{"formula": "B6As5Sb", "sg": "#6", "xc": "HSE06", "calculated bandgap [eV]": 1.53}
{"formula": "ScGa2B3N6", "sg": "#189", "case": "in the Ga2AlB3N6 lattice", "xc": "SCAN", "calculated bandgap [eV]": 1.00}